{"compound": "amorphous InGaZnO4 (cooled at 3 K/ps)", "system": "random O atom, defect-free", "method": "r²SCAN with a full core hole", "remark": "such values missed their lab check; a learned potential made the glass", "onset of the O K-edge absorption (where the cross-section reaches 0.25 Mb, with 1 eV broadening, calibrated to ZnO's measured peak, mean over 32 sites) [eV]": 532.23, "onset of the O K-edge absorption (where the cross-section reaches 0.25 Mb, with 1 eV broadening, calibrated to ZnO's measured peak, lowest of 32 sites) [eV]": 530.99, "onset of the O K-edge absorption (where the cross-section reaches 0.25 Mb, with 1 eV broadening, calibrated to ZnO's measured peak, highest of 32 sites) [eV]": 533.50, "scatter (1σ) of the onset of the O K-edge absorption (over 32 sites) [eV]": 0.50, "onset of the O K-edge absorption (where the cross-section reaches 0.25 Mb, with 1 eV broadening, calibrated to ZnO's measured peak, mean over the 6 sites where it's bonded to 2 Ga and 1 Zn) [eV]": 532.65, "onset of the O K-edge absorption (where the cross-section reaches 0.25 Mb, with 1 eV broadening, calibrated to ZnO's measured peak, mean over the 3 sites where it's bonded to 1 Ga and 2 Zn) [eV]": 532.28}
{"compound": "amorphous oxide of In and Zn in the atomic ratio 1:3", "system": "mean spectrum of 32 random O atoms, defect-free, 1 eV broadening, energy scale calibrated to ZnO's measured peak", "method": "r²SCAN with a full core hole", "remark": "such values missed their lab check; a learned potential made the glass", "onset of the O K-edge absorption (where the cross-section reaches 0.25 Mb) [eV]": 531.83, "centroid of the O K-edge absorption (over 528 to 548 eV) [eV]": 538.49, "peak energy of the O K-edge absorption (the only peak) [eV]": 534.4}
{"compound": "a-InGaZnO (In:Ga:Zn = 1:3:2)", "system": "O atom (neighbours Ga at 1.83 Å (which has 4 O), Ga at 1.84 Å (4 O)), defect-free, quenched sample 3, 1 eV broadening, energy scale calibrated to ZnO's measured peak", "method": "r²SCAN with half a core hole", "remark": "such values missed their lab check; a learned potential made the glass", "onset of the O K-edge absorption (where the cross-section reaches 0.25 Mb) [eV]": 531.83, "centroid of the O K-edge absorption (over 528 to 548 eV) [eV]": 538.62, "peak energy of the O K-edge absorption (1st of 2 peaks) [eV]": 536.5, "peak energy of the O K-edge absorption (2nd of 2 peaks) [eV]": 539.4}
{"compound": "a-InGaZnO (In:Ga:Zn = 2:1:1)", "system": "O atom (neighbours In at 2.01 Å (which has 4 O), In at 2.09 Å (5 O), In at 2.12 Å (5 O)), defect-free, quenched sample 1, 1 eV broadening, energy scale calibrated to ZnO's measured peak", "method": "r²SCAN with a full core hole", "remark": "such values missed their lab check; a learned potential made the glass", "onset of the O K-edge absorption (where the cross-section reaches 0.25 Mb) [eV]": 531.24, "centroid of the O K-edge absorption (over 528 to 548 eV) [eV]": 538.21, "peak energy of the O K-edge absorption (1st of 2 peaks) [eV]": 532.5, "peak energy of the O K-edge absorption (2nd of 2 peaks) [eV]": 537.8}